Calculated properties

crystal & symmetry & theory & result \\
\hline
monoclinic Ag2CO3 & - & DFT (PBEsol) & theoretical min. direct gap 1.171 eV \\
Ni5TlP & P4/mmm & r2SCAN+rVV10 & DOS near EF (about ±0.2 eV) 0.229 states/eV per atom \\